{"compound": "TaCrMoC3", "space_group": "P3m1", "system": "-1% biaxial strain in the (0001) plane", "method": "GGA-PBE", "electronic density of states near the Fermi level (within about 0.2 eV) [states/eV per atom]": 0.475, "spin polarization ratio near the Fermi energy [%]": 3.88, "largest local spin magnetic moment μ_spin [Bohr magnetons]": 1.516, "E_strained − E_unstrained [meV atom⁻¹]": 3.190, "avg. in-plane stress (+ = tension) [GPa]": -5.063}
{"compound": "Ni₂Ga₂N", "space_group": "P4/mmm", "system": "using the Ni₂Fe₂N cell parameters", "method": "DFT-LDA", "electronic density of states near the Fermi level (within about 0.2 eV) [states/eV per atom]": 0.305, "largest local spin magnetic moment μ_spin [Bohr magnetons]": 0.000}
{"compound": "BaTiNi₂Sb₂", "space_group": "R3m", "system": "uniaxial strain ∥ [0001]: +2%", "method": "GGA-PBE", "electronic density of states near the Fermi level (within about 0.2 eV) [states/eV per atom]": 0.488}
{"compound": "MoCrSi₂", "space_group": "P2₁", "method": "revPBE", "electronic density of states near the Fermi level (within about 0.2 eV) [states/eV per atom]": 0.822, "spin polarization ratio near the Fermi energy [%]": 12.73}
{"compound": "La₂IrSn₄", "space_group": "Amm2", "system": "(010)-plane biaxial strain: +2%", "method": "GGA-PBEsol", "electronic density of states near the Fermi level (within about 0.2 eV) [states/eV per atom]": 0.543, "E_strained − E_unstrained [meV atom⁻¹]": 7.174, "avg. in-plane stress (+ = tension) [GPa]": 2.317}
{"compound": "Zr₃Ga₂", "space_group": "P4/mbm", "system": "using the Nb₃Ga₂ cell parameters", "method": "GGA-PBE", "electronic density of states near the Fermi level (within about 0.2 eV) [states/eV per atom]": 0.937}
{"compound": "Fe₂Co₂PtNi", "space_group": "Amm2", "system": "(010)-plane biaxial strain: +1.2%", "method": "GGA-PBEsol", "electronic density of states near the Fermi level (within about 0.2 eV) [states/eV per atom]": 0.908, "spin polarization ratio near the Fermi energy [%]": -54.35, "largest local spin magnetic moment μ_spin [Bohr magnetons]": 2.738, "E_strained − E_unstrained [meV atom⁻¹]": 2.716, "avg. in-plane stress (+ = tension) [GPa]": 3.079}
{"compound": "TiNbSi₄", "space_group": "Amm2", "system": "(001)-plane biaxial strain: -3%", "method": "GGA-PBE", "electronic density of states near the Fermi level (within about 0.2 eV) [states/eV per atom]": 0.460, "E_strained − E_unstrained [meV atom⁻¹]": 31.21, "avg. in-plane stress (+ = tension) [GPa]": -11.61}
{"compound": "InSe", "space_group": "Pnma", "method": "GGA-PBEsol", "electronic density of states near the Fermi level (within about 0.2 eV) [states/eV per atom]": 0.263, "relative total energy (Pnnm phase taken as zero) [meV atom⁻¹]": 101.6}
{"compound": "ZrTiPd₂Si₄", "space_group": "Pm", "system": "(100)-plane biaxial strain: +2%", "method": "GGA-PBEsol", "electronic density of states near the Fermi level (within about 0.2 eV) [states/eV per atom]": 0.304, "E_strained − E_unstrained [meV atom⁻¹]": 5.658, "avg. in-plane stress (+ = tension) [GPa]": 3.001}
{"compound": "Li3Al2", "space_group": "R-3m", "method": "GGA-PBE", "electronic density of states near the Fermi level (within about 0.2 eV) [states/eV per atom]": 0.195}
{"compound": "PdNi₃Si₄", "space_group": "Pm", "system": "uniaxial strain ∥ [001]: +1%", "method": "GGA-PBE", "electronic density of states near the Fermi level (within about 0.2 eV) [states/eV per atom]": 0.300}
{"compound": "WMo", "space_group": "Pmmm", "system": "-4.5% biaxial strain in the (100) plane", "method": "PW91", "electronic density of states near the Fermi level (within about 0.2 eV) [states/eV per atom]": 0.596}
{"compound": "C15 ScAl₂", "space_group": "Fd-3m", "method": "GGA-PBEsol", "remark": "doubtful", "electronic density of states near the Fermi level (within about 0.2 eV) [states/eV per atom]": 0.606}
{"compound": "FeCo₂Pd", "space_group": "P4/mmm", "method": "GGA-PBEsol", "electronic density of states near the Fermi level (within about 0.2 eV) [states/eV per atom]": 0.918, "Fermi velocity averaged over the Fermi surface [10⁵ m/s]": 3.418, "spin polarization ratio near the Fermi energy [%]": -65.36, "largest local spin magnetic moment μ_spin [Bohr magnetons]": 2.765, "ħω_p (directional average) [eV]": 6.247, "free-carrier plasma energy in the ab plane [eV]": 6.206}
{"compound": "HfTaC2", "space_group": "P4/mmm", "method": "TPSS", "electronic density of states near the Fermi level (within about 0.2 eV) [states/eV per atom]": 0.268, "Fermi velocity averaged over the Fermi surface [10⁵ m/s]": 8.068}
{"compound": "TiW", "space_group": "P2₁/m", "method": "DFT-LDA", "electronic density of states near the Fermi level (within about 0.2 eV) [states/eV per atom]": 1.183, "Fermi velocity averaged over the Fermi surface [10⁵ m/s]": 3.419}
{"compound": "Cd₇Si", "space_group": "P4/mmm", "system": "uniaxial strain ∥ [001]: +0.5%", "method": "PW91", "electronic density of states near the Fermi level (within about 0.2 eV) [states/eV per atom]": 0.346}
{"compound": "IrCoSi₄", "space_group": "R-3m", "system": "at p = 1.5 GPa", "method": "LAK", "electronic density of states near the Fermi level (within about 0.2 eV) [states/eV per atom]": 0.284}
{"compound": "monoclinic BaBiO₃", "space_group": "C2/m", "system": "applied [010]–[001] shear of +4.5%", "method": "RPBE", "remark": "doubtful", "electronic density of states near the Fermi level (within about 0.2 eV) [states/eV per atom]": 0.085}
{"compound": "GeSi₂C₂", "space_group": "R3m", "method": "DFT-LDA", "electronic density of states near the Fermi level (within about 0.2 eV) [states/eV per atom]": 0.194}
{"compound": "WMoN₂", "space_group": "P3m1", "method": "MS2", "electronic density of states near the Fermi level (within about 0.2 eV) [states/eV per atom]": 0.664}
{"compound": "Ta2NbMoC2", "space_group": "P3m1", "method": "SCAN", "electronic density of states near the Fermi level (within about 0.2 eV) [states/eV per atom]": 0.333}
{"compound": "CsCl-type LiAu", "space_group": "Pm-3m", "system": "(111)-plane biaxial strain: +1%", "method": "r²SCAN", "electronic density of states near the Fermi level (within about 0.2 eV) [states/eV per atom]": 0.222, "Fermi velocity averaged over the Fermi surface [10⁵ m/s]": 11.63, "E_strained − E_unstrained [meV atom⁻¹]": 0.754, "avg. in-plane stress (+ = tension) [GPa]": 1.333}
{"compound": "BiNiO3", "space_group": "R3c", "method": "GGA-PBEsol", "electronic density of states near the Fermi level (within about 0.2 eV) [states/eV per atom]": 0.484}
{"compound": "CrTaN₂", "space_group": "R-3m", "method": "DFT-LDA", "electronic density of states near the Fermi level (within about 0.2 eV) [states/eV per atom]": 0.481, "Fermi velocity averaged over the Fermi surface [10⁵ m/s]": 5.361, "spin polarization ratio near the Fermi energy [%]": -12.79, "largest local spin magnetic moment μ_spin [Bohr magnetons]": 1.700}
{"compound": "SiTi", "space_group": "I-4m2", "method": "r²SCAN", "electronic density of states near the Fermi level (within about 0.2 eV) [states/eV per atom]": 0.352, "Fermi velocity averaged over the Fermi surface [10⁵ m/s]": 4.132}
{"compound": "HfTiVN3", "space_group": "P3m1", "system": "+0.8% biaxial strain in the (10-10) plane", "method": "r²SCAN", "electronic density of states near the Fermi level (within about 0.2 eV) [states/eV per atom]": 0.484, "E_strained − E_unstrained [meV atom⁻¹]": 2.021, "avg. in-plane stress (+ = tension) [GPa]": 4.412}
{"compound": "Ti2MoPtSi4", "space_group": "Pm", "system": "+3% biaxial strain in the (001) plane", "method": "GGA-PBE", "remark": "doubtful: the average over energy may be far from the value at the Fermi level itself, and can even change the other way", "electronic density of states near the Fermi level (within about 0.2 eV) [states/eV per atom]": 0.673}
{"compound": "NiSi", "space_group": "Pmmn", "system": "[100] axis strained by -2.25%, remaining dimensions unchanged", "method": "DFT-LDA", "electronic density of states near the Fermi level (within about 0.2 eV) [states/eV per atom]": 0.255, "Fermi velocity averaged over the Fermi surface [10⁵ m/s]": 5.986, "E_strained − E_unstrained [meV atom⁻¹]": 4.236, "axial stress under uniaxial loading (tensile positive) [GPa]": -5.454}
{"compound": "Cu₃PSb", "space_group": "P-6m2", "system": "using the Cu₃PAs cell parameters", "method": "GGA-PBEsol", "electronic density of states near the Fermi level (within about 0.2 eV) [states/eV per atom]": 0.649}
{"compound": "rutile WO2", "space_group": "P42/mnm", "method": "WC", "electronic density of states near the Fermi level (within about 0.2 eV) [states/eV per atom]": 0.299}